Relaxed structures from a DFT study of these cases:
- Mo(CO)6 adsorbed on a full inhibitor layer of trimethoxy(propyl)silane (bound by Si(nPr)(OMe)3 → SiC5H13O2* + CH3O*; 1.7 per nm²) on bare TiN(100)
- the reaction Mo(CO)6 → Mo(CO)5* + CO* at a full inhibitor layer of trimethoxy(propyl)silane (bound by Si(nPr)(OMe)3 → SiC5H13O2* + CH3O*; 1.7 per nm²) on bare TiN(100)
- the reaction [CH3O]* + Mo(CO)6 → [CH3O]Mo(CO)5* + CO at a full inhibitor layer of trimethoxy(propyl)silane (bound by Si(nPr)(OMe)3 → SiC5H13O2* + CH3O*; 1.7 per nm²) on bare TiN(100)
- Mo(CO)6 adsorbed on a full inhibitor layer of trimethoxy(propyl)silane (bound by Si(nPr)(OMe)3 → SiC5H13O2* + CH3O*; 1.7 per nm²), less one molecule per cell, on bare TiN(100)
- the reaction [CH3O]* + Mo(CO)6 → [CH3O]Mo(CO)5* + CO at a full inhibitor layer of trimethoxy(propyl)silane (bound by Si(nPr)(OMe)3 → SiC5H13O2* + CH3O*; 1.7 per nm²), less one molecule per cell, on bare TiN(100)

They can include metastable forms and reference structures, such as a clean host or a free molecule. Learned potentials proposed many of the starting structures, and made any amorphous part.

A slab (C18H32MoN80O12Si2Ti80), relaxed in r2SCAN+rVV10 with the first 80 atoms held:
225
Lattice="13.3585 0 0 0 13.3585 0 0 0 30" pbc="T T F"
N 0 0 6
N 6.679 0 6
Ti 4.676 0.668 6
Ti 11.355 0.668 6
N 2.672 1.336 6
N 9.351 1.336 6
Ti 0.668 2.004 6
Ti 7.347 2.004 6
N 5.343 2.672 6
N 12.023 2.672 6
Ti 3.34 3.34 6
Ti 10.019 3.34 6
N 1.336 4.008 6
N 8.015 4.008 6
Ti 6.011 4.676 6
Ti 12.691 4.676 6
N 4.008 5.343 6
N 10.687 5.343 6
Ti 2.004 6.011 6
Ti 8.683 6.011 6
N 0 6.679 6
N 6.679 6.679 6
Ti 4.676 7.347 6
Ti 11.355 7.347 6
N 2.672 8.015 6
N 9.351 8.015 6
Ti 0.668 8.683 6
Ti 7.347 8.683 6
N 5.343 9.351 6
N 12.023 9.351 6
Ti 3.34 10.019 6
Ti 10.019 10.019 6
N 1.336 10.687 6
N 8.015 10.687 6
Ti 6.011 11.355 6
Ti 12.691 11.355 6
N 4.008 12.023 6
N 10.687 12.023 6
Ti 2.004 12.691 6
Ti 8.683 12.691 6
Ti 0 0 8.112
Ti 6.679 0 8.112
N 4.676 0.668 8.112
N 11.355 0.668 8.112
Ti 2.672 1.336 8.112
Ti 9.351 1.336 8.112
N 0.668 2.004 8.112
N 7.347 2.004 8.112
Ti 5.343 2.672 8.112
Ti 12.023 2.672 8.112
N 3.34 3.34 8.112
N 10.019 3.34 8.112
Ti 1.336 4.008 8.112
Ti 8.015 4.008 8.112
N 6.011 4.676 8.112
N 12.691 4.676 8.112
Ti 4.008 5.343 8.112
Ti 10.687 5.343 8.112
N 2.004 6.011 8.112
N 8.683 6.011 8.112
Ti 0 6.679 8.112
Ti 6.679 6.679 8.112
N 4.676 7.347 8.112
N 11.355 7.347 8.112
Ti 2.672 8.015 8.112
Ti 9.351 8.015 8.112
N 0.668 8.683 8.112
N 7.347 8.683 8.112
Ti 5.343 9.351 8.112
Ti 12.023 9.351 8.112
N 3.34 10.019 8.112
N 10.019 10.019 8.112
Ti 1.336 10.687 8.112
Ti 8.015 10.687 8.112
N 6.011 11.355 8.112
N 12.691 11.355 8.112
Ti 4.008 12.023 8.112
Ti 10.687 12.023 8.112
N 2.004 12.691 8.112
N 8.683 12.691 8.112
N 0.001 -0.001 10.244
N 6.684 0.002 10.238
Ti 11.359 0.645 10.217
Ti 4.676 0.686 10.243
N 2.669 1.339 10.247
N 9.347 1.332 10.239
Ti 0.661 1.987 10.225
Ti 7.331 1.993 10.193
N 12.028 2.665 10.234
Ti 10.029 3.328 10.219
Ti 3.36 3.353 10.227
N 1.339 4.002 10.232
N 8.002 3.996 10.245
Ti 5.974 4.664 10.217
Ti 12.692 4.683 10.219
N 10.688 5.345 10.228
Ti 2.017 6.014 10.213
Ti 8.681 6.008 10.229
N 0.01 6.682 10.239
N 6.673 6.676 10.231
Ti 4.666 7.32 10.202
Ti 11.36 7.349 10.223
N 2.67 8.02 10.237
N 9.359 8.019 10.236
Ti 0.654 8.701 10.239
Ti 7.356 8.683 10.217
N 5.339 9.348 10.236
Ti 3.318 10.02 10.206
Ti 10.044 10.037 10.229
N 8.023 10.684 10.234
Ti 6.024 11.374 10.227
Ti 12.691 11.359 10.227
N 4.006 12.024 10.224
Ti 1.988 12.679 10.195
Ti 8.695 12.688 10.226
N 5.345 2.67 10.254
N 4.002 5.343 10.263
N 12.022 9.354 10.253
N 1.332 10.687 10.276
N 10.69 12.024 10.27
Ti 9.44 1.318 12.221
Ti 1.353 3.976 12.219
Ti 8.036 4.085 12.226
Ti 10.654 5.249 12.206
Ti 6.653 6.667 12.214
Ti 2.685 8.046 12.225
Ti 9.24 8.021 12.234
Ti 5.37 9.364 12.218
Ti 8.042 10.687 12.224
Ti 3.994 12.01 12.199
N 2.049 12.686 12.223
N 11.354 0.673 12.335
Ti 2.656 1.334 12.293
N 0.663 2.005 12.333
Ti 5.22 2.733 12.31
Ti 12.044 2.7 12.28
N 6.016 4.683 12.342
N 12.696 4.674 12.342
Ti 0.116 6.609 12.269
N 4.679 7.371 12.329
Ti 12.048 9.481 12.299
N 12.676 11.364 12.303
Ti 6.637 13.22 12.286
Ti 13.341 13.346 12.316
N 4.666 0.653 12.355
N 3.319 3.341 12.381
N 10.008 3.331 12.363
N 2.007 6.021 12.353
N 8.673 6.007 12.394
N 0.679 8.693 12.355
N 7.334 8.68 12.392
N 3.346 10.017 12.372
N 10.011 10.013 12.357
N 6.006 11.331 12.397
N 8.692 12.692 12.355
Ti 3.989 5.384 12.533
Ti 1.358 10.689 12.503
Ti 10.677 12.037 12.515
N 11.315 7.303 12.621
N 7.383 2.018 12.698
Si 7.024 1.792 14.35
Si 11.66 7.39 14.285
O 1.127 11.196 14.334
O 3.967 5.549 14.404
O 6.712 0.146 14.464
O 2.251 1.093 14.536
O 5.584 2.593 14.516
O 13.163 6.695 14.482
O 11.895 9.015 14.493
O 10.841 12.086 14.513
C 1.512 0.137 14.595
O 11.97 2.793 14.555
C 0.709 12.467 14.619
H 9.261 8.475 14.659
H 9.265 10.748 14.727
H 9.057 4.048 14.834
H 2.794 7.203 14.85
C 12.066 1.679 14.95
H 8.339 7.008 14.951
H 1.204 5.354 15.143
H 4.774 13.181 15.142
C 3.706 6.666 15.184
H 4.538 7.387 15.152
H 9.172 1.578 15.35
H 12.878 4.81 15.337
C 9.773 11.561 15.27
H 5.915 11.817 15.296
C 0.192 5.664 15.406
C 9.117 7.646 15.376
C 5.802 12.897 15.385
H 10.228 5.754 15.479
C 10.42 6.828 15.536
H 9.029 12.334 15.504
C 8.296 2.186 15.623
H 12.58 10.564 15.614
H 3.947 2.047 15.667
C 4.765 2.763 15.693
H 4.375 3.778 15.668
H 6.781 4.65 15.675
H 0.21 9.103 15.731
C 12.548 9.486 15.679
C 8.715 3.647 15.8
Mo 12.318 13.356 15.906
H 3.541 6.381 16.231
H 10.139 11.141 16.215
C 7.614 4.53 16.373
H 0.194 6.067 16.421
H 6.038 13.204 16.406
H 9.592 3.676 16.455
H 10.853 6.993 16.531
H 7.715 8.854 16.511
H 7.979 1.773 16.589
H 5.373 2.61 16.586
H 7.994 5.522 16.613
H 11.975 9.177 16.558
C 8.632 8.282 16.672
C 0.143 1.114 16.964
C 10.841 0.512 17.113
H 9.384 8.963 17.076
H 7.219 4.103 17.299
H 8.43 7.523 17.43
C 12.734 11.983 17.399
O 0.837 1.824 17.562
O 10.048 0.816 17.903
O 12.996 11.418 18.364

A slab (C17H32MoN80O11Si2Ti80), relaxed in r2SCAN+rVV10 with the first 80 atoms held:
223
Lattice="13.3585 0 0 0 13.3585 0 0 0 30" pbc="T T F"
N 0 0 6
N 6.679 0 6
Ti 4.676 0.668 6
Ti 11.355 0.668 6
N 2.672 1.336 6
N 9.351 1.336 6
Ti 0.668 2.004 6
Ti 7.347 2.004 6
N 5.343 2.672 6
N 12.023 2.672 6
Ti 3.34 3.34 6
Ti 10.019 3.34 6
N 1.336 4.008 6
N 8.015 4.008 6
Ti 6.011 4.676 6
Ti 12.691 4.676 6
N 4.008 5.343 6
N 10.687 5.343 6
Ti 2.004 6.011 6
Ti 8.683 6.011 6
N 0 6.679 6
N 6.679 6.679 6
Ti 4.676 7.347 6
Ti 11.355 7.347 6
N 2.672 8.015 6
N 9.351 8.015 6
Ti 0.668 8.683 6
Ti 7.347 8.683 6
N 5.343 9.351 6
N 12.023 9.351 6
Ti 3.34 10.019 6
Ti 10.019 10.019 6
N 1.336 10.687 6
N 8.015 10.687 6
Ti 6.011 11.355 6
Ti 12.691 11.355 6
N 4.008 12.023 6
N 10.687 12.023 6
Ti 2.004 12.691 6
Ti 8.683 12.691 6
Ti 0 0 8.112
Ti 6.679 0 8.112
N 4.676 0.668 8.112
N 11.355 0.668 8.112
Ti 2.672 1.336 8.112
Ti 9.351 1.336 8.112
N 0.668 2.004 8.112
N 7.347 2.004 8.112
Ti 5.343 2.672 8.112
Ti 12.023 2.672 8.112
N 3.34 3.34 8.112
N 10.019 3.34 8.112
Ti 1.336 4.008 8.112
Ti 8.015 4.008 8.112
N 6.011 4.676 8.112
N 12.691 4.676 8.112
Ti 4.008 5.343 8.112
Ti 10.687 5.343 8.112
N 2.004 6.011 8.112
N 8.683 6.011 8.112
Ti 0 6.679 8.112
Ti 6.679 6.679 8.112
N 4.676 7.347 8.112
N 11.355 7.347 8.112
Ti 2.672 8.015 8.112
Ti 9.351 8.015 8.112
N 0.668 8.683 8.112
N 7.347 8.683 8.112
Ti 5.343 9.351 8.112
Ti 12.023 9.351 8.112
N 3.34 10.019 8.112
N 10.019 10.019 8.112
Ti 1.336 10.687 8.112
Ti 8.015 10.687 8.112
N 6.011 11.355 8.112
N 12.691 11.355 8.112
Ti 4.008 12.023 8.112
Ti 10.687 12.023 8.112
N 2.004 12.691 8.112
N 8.683 12.691 8.112
N 6.688 0.006 10.243
Ti 11.373 0.639 10.225
Ti 4.697 0.676 10.23
N 2.669 1.341 10.243
N 9.347 1.332 10.246
Ti 0.643 1.979 10.218
Ti 7.327 1.999 10.154
N 5.348 2.669 10.243
N 12.024 2.667 10.229
Ti 10.03 3.325 10.225
Ti 3.365 3.365 10.216
N 1.339 4 10.232
N 8.004 3.994 10.247
Ti 5.978 4.666 10.216
Ti 12.692 4.684 10.215
N 10.688 5.343 10.226
Ti 2.019 6.019 10.207
Ti 8.681 6.006 10.23
N 0.011 6.683 10.232
N 6.673 6.676 10.232
Ti 4.665 7.318 10.205
Ti 11.359 7.345 10.216
N 2.671 8.024 10.237
N 9.358 8.016 10.235
Ti 7.354 8.682 10.213
N 5.34 9.348 10.236
Ti 3.327 10.023 10.21
Ti 10.043 10.031 10.231
N 8.022 10.684 10.236
Ti 6.025 11.374 10.226
Ti 12.686 11.38 10.242
N 4.002 12.027 10.231
Ti 1.965 12.69 10.213
Ti 8.686 12.693 10.228
N 0 0.001 10.265
N 4.003 5.346 10.261
Ti 0.652 8.705 10.251
N 12.022 9.358 10.257
N 1.331 10.692 10.254
N 10.682 12.024 10.276
Ti 2.659 1.323 12.214
Ti 9.423 1.331 12.228
Ti 1.356 3.984 12.214
Ti 8.035 4.079 12.234
Ti 10.652 5.247 12.203
Ti 6.654 6.666 12.217
Ti 2.686 8.042 12.227
Ti 9.239 8.022 12.231
Ti 5.362 9.366 12.221
Ti 8.034 10.682 12.224
Ti 3.992 12.016 12.21
N 4.665 0.661 12.348
N 11.312 0.679 12.318
Ti 5.22 2.734 12.294
Ti 12.047 2.705 12.275
N 6.017 4.68 12.341
N 12.7 4.681 12.329
Ti 0.127 6.624 12.259
N 4.68 7.368 12.338
Ti 12.051 9.471 12.302
N 12.652 11.338 12.31
N 2.063 12.717 12.284
Ti 6.645 13.223 12.294
N 0.687 2.017 12.355
N 3.322 3.336 12.371
N 10.006 3.333 12.367
N 2.012 6.022 12.353
N 8.672 6.006 12.394
N 0.676 8.688 12.364
N 7.332 8.679 12.395
N 3.349 10.018 12.377
N 10.005 10.007 12.361
Ti 1.383 10.702 12.35
N 6.004 11.336 12.401
N 8.681 12.693 12.362
Ti 3.991 5.38 12.531
Ti 10.648 12.033 12.483
Ti 13.356 13.34 12.501
N 11.321 7.299 12.605
N 7.388 2.037 12.782
Si 11.664 7.35 14.269
C 0.5 12.217 14.31
Si 6.941 1.814 14.405
O 3.966 5.472 14.409
O 1.199 11.209 14.418
O 6.73 0.158 14.498
O 5.445 2.544 14.47
O 11.997 2.813 14.489
O 13.186 6.698 14.47
O 11.841 8.974 14.519
O 10.844 12.092 14.511
C 12.141 1.657 14.741
H 9.183 8.29 14.698
H 9.192 10.872 14.815
H 8.491 4.344 14.937
H 2.898 7.173 14.936
H 8.322 6.803 15.042
H 3.758 1.532 15.128
H 1.25 5.367 15.098
C 3.784 6.574 15.232
H 4.653 7.25 15.207
H 12.932 4.794 15.295
H 10.284 5.595 15.291
C 9.752 11.69 15.301
H 4.993 12.751 15.336
C 4.379 2.386 15.414
H 3.789 3.3 15.395
C 0.235 5.657 15.374
C 9.116 7.452 15.416
H 6.441 11.721 15.432
C 10.445 6.662 15.474
H 9.055 12.521 15.478
C 6.074 12.745 15.501
H 9.026 1.944 15.599
H 6.117 4.599 15.627
Mo 12.508 13.317 15.638
H 0.169 9.325 15.684
C 12.445 9.439 15.729
C 8.04 2.394 15.775
H 12.195 10.49 15.818
C 8.176 3.919 15.904
C 0.598 1.054 16.335
H 3.626 6.26 16.273
H 10.09 11.315 16.276
H 4.78 2.22 16.416
C 6.908 4.622 16.379
H 0.239 6.044 16.394
H 10.875 6.714 16.482
H 6.294 13.143 16.494
H 8.998 4.133 16.594
H 7.108 5.668 16.617
H 12.041 8.892 16.587
O 1.46 1.746 16.693
H 7.702 1.975 16.731
H 7.772 8.595 16.681
C 8.721 8.06 16.755
C 11.222 0.593 17.042
C 13.241 12.016 17.049
H 9.478 8.765 17.102
H 6.527 4.152 17.29
H 8.614 7.283 17.515
O 10.533 0.986 17.88
O 0.428 11.456 17.892
